Simulation summary

## Sn2GaZn [P4/mmm]
r2SCAN results
per-atom electron population of the occupied Sn(5s) states: 1.6
occupied Sn 5s band center relative to the Fermi level: -6.63 eV
per-atom electron population of the occupied Sn(5p) states: 2.5
occupied Sn 5p band center relative to the Fermi level: -3.58 eV

## GdHfF7 [P21]
r2SCAN results
per-atom electron population of the occupied Gd(5d) states: 0.9
gadolinium 5d band centre (filled states only, valence band top at zero): -2.39 eV
per-atom electron population of the occupied Gd(4f) states: 7.0
gadolinium 4f band centre (filled states only, valence band top at zero): -0.53 eV
per-atom electron population of the occupied Hf(5d) states: 1.4
hafnium 5d band centre (filled states only, valence band top at zero): -2.82 eV